{"compound": "Ni2Al3", "space_group": "P-3m1", "system": "vacancy-mediated Cr diffusion, Ni-site substitutional–vacancy pair, vacancy also on the Ni site", "method": "optB86b-vdW on r2SCAN geometries", "remark": "the same calculation in r2SCAN missed its lab check; an upper bound", "diffusion activation energy at constant vacancy concentration [eV]": 2.01}
{"compound": "NbC", "space_group": "Fm-3m", "system": "Ni migration by the vacancy mechanism, on Nb's site, paired with a vacancy of Nb", "method": "RPBE on r2SCAN geometries", "remark": "the same calculation in r2SCAN missed its lab check; the ideal crystal is unstable in this method; a lower path may be missing", "diffusion activation energy at constant vacancy concentration [eV]": 3.54}
{"compound": "Ni2Si", "space_group": "Pnma", "system": "In migration by the vacancy mechanism, on Ni's site, paired with a vacancy of Ni, axes b < a < c", "method": "optB86b-vdW on r2SCAN geometries", "remark": "the same calculation in r2SCAN missed its lab check", "diffusion activation energy at constant vacancy concentration [eV]": 0.97}
{"compound": "tantalum(III) nitride", "space_group": "P-62m", "system": "vacancy-mediated Ir diffusion, Ta-site substitutional–vacancy pair, vacancy also on the Ta site", "method": "PBEsol on r2SCAN geometries", "remark": "the same calculation in r2SCAN missed its lab check; may not be converged with the cell's size", "diffusion activation energy at constant vacancy concentration [eV]": 3.58}
{"compound": "OsAl", "space_group": "Pm-3m", "system": "Na migration by the vacancy mechanism, on Al's site, paired with a vacancy of Al", "method": "RPBE on r2SCAN geometries", "remark": "the same calculation in r2SCAN missed its lab check; a lower, disordered structure isn't counted", "diffusion activation energy at constant vacancy concentration [eV]": 2.60}
{"compound": "niobium subnitride", "space_group": "P-31m", "system": "vacancy-mediated In diffusion, Nb-site substitutional–vacancy pair, vacancy also on the Nb site", "method": "r²SCAN", "remark": "this method missed its lab check", "diffusion activation energy at constant vacancy concentration [eV]": 2.98}
{"compound": "titanium disilicide", "space_group": "Cmcm", "system": "vacancy-mediated Au diffusion, Si-site substitution plus Si vacancy, a < c < b cell convention", "method": "r²SCAN", "remark": "this method missed its lab check", "diffusion activation energy at constant vacancy concentration [eV]": 1.26}
{"compound": "RuSi", "space_group": "Pm-3m", "system": "Hf migration by the vacancy mechanism, on Si's site, paired with a vacancy of Si", "method": "r²SCAN", "remark": "this method missed its lab check", "diffusion activation energy at constant vacancy concentration [eV]": 3.98}